Computed values

ωB97M-V/SMD//B3LYP-D4 predicts that Si–Si bond rupture in aqueous medium with NH₂O⁻ as the etching species (silicon represented by the cluster SiH(SiH₃)(OH)–SiH₃) (3 added explicit waters, c(etchant) = 1 mol/L, along the associative path) (remark: this method missed its lab check; the change with temperature is unreliable) has a ΔG‡(80 °C, largest rise from reactants or any earlier minimum) of 28.1 kJ mol⁻¹ and a log10(k_Eyring/s⁻¹) per bond at 80 °C with 1 mol/L etchant of 8.7.

HSE06 hybrid DFT gives a hydrogen–carbon defect pair (Hᵢ–Cᵢ) in 4H-SiC (total spin moment of 0 μB in the +1 charge state and 1 μB in the 0 charge state) (remark: such values missed their lab check) a Franck–Condon shift d_FC in charge state +1, from the geometry of charge state 0 of 0.46 eV, a Huang–Rhys factor S for relaxation in charge state +1 from the geometry of charge state 0 of 5.4, an effective phonon energy ħΩ in charge state +1, along the +1/0 configuration coordinate of 78 meV, a Franck–Condon shift d_FC in charge state 0, from the geometry of charge state +1 of 0.47 eV, a Huang–Rhys factor S for relaxation in charge state 0 from the geometry of charge state +1 of 5.5 and an effective phonon energy ħΩ in charge state 0, along the +1/0 configuration coordinate of 81 meV.

LC-ωPBE-D3(BJ)/SMD//B3LYP-D4 with no outer waters predicts that the aqueous conversion of [La(C2HO4)(H2O)7]²⁺ (capped square antiprismatic, singlet, ligand bound by 2 carboxyl O, protonated at carboxyl O) to [La(C2HO4)(H2O)6]²⁺ (dodecahedral, singlet, ligand bound by 2 carboxyl O, protonated at carboxyl O) (balanced by liquid water; ligand, in any protonation state: oxalate) (remark: not checked against measurements) has a standard Gibbs free energy change at 25 °C of -6.0 kJ mol⁻¹.

rev-vdW-DF2//r²SCAN+rVV10 predicts that the reaction SiH2I2(g) → SiH2I* + I* (dissociative adsorption) at neighbouring atoms of two dimers in one row (bare Si and bare Si) on Si(001)-(2×1) with all other surface sites capped by H (cell cross-section 2.36 nm² parallel to the surface) (remark: not checked against measurements) has a binding energy before reaction (negative if bound) of -0.73 eV and an overall reaction energy, from the separated reactants to the product of -2.84 eV.

r2SCAN meta-GGA predicts that a Zn atom (with a share of the trapped electrons; neighbours O at 1.94 and 2.05 Å; H at 1.69 Å; nearest metal Ga at 2.46 Å; 1.45 Å from the defect) at an O vacancy with one H 2.2 Å away (charge -1; as H on metal; the missing O was bonded to 1 In, 1 Ga and 2 Zn; the metals nearest to the vacant site are Zn at 1.4 Å, Ga at 1.5 Å, Zn at 2.0 Å, In at 2.4 Å and Zn at 3.4 Å) in amorphous In-Ga-Zn oxide (In:Ga:Zn = 4:2:3) (remark: a learned potential made the glass; it may ionize in a larger cell; metals trap two of the electrons, and in HSE06 such forms are almost never as stable as charge +1) has a Δn_s in the atomic sphere relative to the same atom without the defect of 0.06.

LAK on r²SCAN geometries gives an O atom (neighbours Ga at 1.86 Å (which has 4 O), Ga at 1.90 Å (5 O), Zn at 1.96 Å (4 O); 3.1 Å from the defect) at an O vacancy holding two H (charge 0; as two H on metals; the missing O was bonded to 4 Zn; nearest metals Zn at 1.6 Å, Zn at 1.8 Å, Zn at 2.3 Å, Zn at 2.6 Å and Zn at 3.4 Å) in amorphous Ga-Zn oxide (Ga:Zn = 1:2) (remark: such values missed their lab check; a learned potential made the glass) a ¹⁷O NMR quadrupolar coupling parameter C_Q of 2.66 MHz and an asymmetry η_Q of the quadrupole coupling tensor of 0.47.

r²SCAN+rVV10 gives the reaction Ga-O + CH3OH → Ga-OCH3 + H-O of one molecule with one Ga-O bond in amorphous InGaZnO₄ network (lowest value found among bonds of this type) (remark: this method missed its lab check on reaction energies; a learned potential made the glass; the search is unsure in glasses with a metal) an E(product) − E(empty glass) − E(free molecule) of -0.08 eV.

RPBE at r²SCAN's lattice predicts that an indium–boron defect pair (In(Ga)–B(Ga)) in GaN (charge 0, C1 symmetry, local vibrational mode: the highest of 7 found about its light atoms) (remark: the defect has a further local mode, which wasn't calculated; may lie within the host's longitudinal optical band) has a harmonic wavenumber of 785 cm-1.

DD-r²SCAN + one-dimensional multiphonon theory with HSE06 coupling predicts that P on Ge's site in α-quartz GeO2 [P3121] (net spin 1 μB at charge 0 and 0 μB at charge -1) (remark: one charge is never the lowest (negative U); such values missed their lab check badly, and real capture can be far faster) has an electron capture cross section by direct multiphonon emission at 300 K for the defect in charge state 0 of 6.4e-15 cm².

r2SCAN meta-GGA gives interstitial Cu near the interface of SiO₂ on Si₀.₇₅Ge₀.₂₅(001) strained to Si (2.3 Å into the Si0.75Ge0.25 from interface 2, bonded to 1 Ge + 5 Si at charge +1, Fermi level at the VBM of Si0.75Ge0.25, against fcc Cu) (remark: one site in one model; not checked against measurements) a ΔE_f, charge state +1 of 1.16 eV.

HSE06-D3(BJ)//r²SCAN+rVV10 with a ωB97M-V cluster correction gives the etch step (*Ge)(*GeH)2Ge(OH) + HF(g) → (*GeH)2GeF(OH) + *GeH (HF breaking the Ge-Ge back bond) on slab of Ge(110) whose top-layer atoms are each capped with one H (computational cell spanning 1.36 nm² in the surface plane) (remark: r2SCAN+rVV10 missed its lab check on barriers) an intrinsic activation barrier (referenced to the adsorbed reactants) of 2.04 eV, a relative TS energy (separated reactants = 0) of 1.53 eV and a backward barrier of 1.54 eV.

PBEsol ΔSCF on HSE06 geometries gives an added Al atom (bonded to 3 O at 1.90 to 2.03 Å and 1 Al at 2.69 Å; 1.3 Å into the monoclinic HfO2 from the interface) at an O vacancy with 2 Al in place of 2 Hf beside it (charge -2; 1.3 Å into the monoclinic HfO2 from the interface) in a stack of m-phase HfO₂(001) on an amorphous SiO₂ layer (remark: atoms' shifts narrowly missed their lab check; one small model of the interface; includes a wider rearrangement of the stack) a core-level Al 2p binding energy (from the valence band maximum of monoclinic HfO2, calibrated to one measured line) of 71.41 eV.

r2SCAN meta-GGA predicts that a free-standing 1.13 nm thick (112) film of NbAs [I41md] (10 atomic layers, unlike faces with the top one Nb-terminated, with 3.2 O atoms/nm² adsorbed in an ordered layer on the top face, 300 K, current along [1-10]) (remark: not checked against measurements; magnetic here, unlike the bulk, perhaps spuriously; functionals differ widely on its moments; very sensitive to the Fermi level) has a G_ball/W of 0.383 G₀/nm, a ballistic conductance normalised to cross-sectional area of 0.0262 ×10¹⁵ S/m², a ballistic conductance per unit area normalised by its bulk value of 0.466, a CRTA conductivity divided by the bulk value at identical τ of 0.134, a percentage of ballistic conductance carried by majority-spin electrons of 75 % and a ballistic conductance normalised by that of the bare film for the same transport direction of 0.538.

r²SCAN ΔSCF on r²SCAN+rVV10 geometries gives a Cl atom (in Cl3Si; bonded to Si; Cl-Si 2.11 Å) of the adsorbed product of the step Si2Cl6 → SiCl3* + SiCl3* (SiCl3 = trichlorosilyl) on bare MgO (100) substrate (adsorbate coverage of 0.71 per nm²) (remark: not checked against measurements; the product may have lower forms) a Cl 2p3/2 binding energy shift relative to Cl bonded to Si in gas-phase Si₂Cl₆ of -3.42 eV, an initial-state term of ΔE_B(Cl 2p3/2) relative to Cl attached to Si in Si₂Cl₆ gas of -2.43 eV and a Cl 2p3/2 BE shift due to final-state effects, referenced to Cl bound to Si in Si₂Cl₆ vapor of -0.99 eV.

r²SCAN with HSE06 band edges gives Y on Al's site in InAl3As4 [P-43m] (an ordered alloy, in the growth that favours it most, with chemical potentials relative to the elements of -2.86 eV for Y and -0.47 eV for Al) (remark: the defect may not keep this charge in a larger cell; not checked against measurements) a formation energy at the VBM for charge state +1 of 2.33 eV, a formation energy at the VBM for charge state -1 of 4.38 eV and a formation energy at the VBM for charge state -2 of 7.11 eV.

r²SCAN+rVV10 predicts that the band of the antisymmetric deformation of CH3 bonded to O (6 modes per cell) at the reacting site after the step Hf-O-H* + Ti(OMe)4 → Hf-O-Ti(OMe)3* + MeOH (earlier: HfCl4 binds at O-H and loses Cl as HCl, then H2O replaces the grafted group's Cl with OH, releasing HCl (three times)) on α-cristobalite SiO2(101) with 4.9 single silanols per nm² (1.6 nm² cell) (remark: such values missed their lab check in r2SCAN+rVV10; the product may have lower forms) has an ω_harm (lowest mode of the band) of 1472 cm-1 and a maximum harmonic wavenumber among the band's modes of 1493 cm-1.